Calculated properties

Task: estimate the HSE03 result for C2 Mg1 Mn1 O6 (#148).
Answer: net spin moment 0.5 Bohr magnetons per atom

Task: estimate the GGA-PBEsol result for PbFCl-type BaFI (uniaxial strain ε = -1.5% along [110]) (remark: doubtful: it relaxed to a cell whose proportions differ from the given one's by over 8%).
Answer: m_h* (harmonic average over directions) 0.842 m_e, E_strained − E_unstrained 1.007 meV atom⁻¹ and uniaxial stress σ (positive in tension) -0.739 GPa

Task: estimate the LAK result for ordered Sn0.5Ge0.5 (#69).
Answer: N(E) within ~0.2 eV of E_F 0.367 states/eV per atom and average band velocity magnitude at E_F 8.910 10⁵ m/s

Q: What does MACE-MPA-0 (machine-learned potential) give for intermetallic Fe7Ni (#65)?
A: The volume is 12 Å³/atom.